HSE06 hybrid DFT predicts that Pr4CuO7 in C2/m (remark: 4f levels left out) has a calculated smallest valence-to-conduction band separation at the same k-point of 3.40 eV.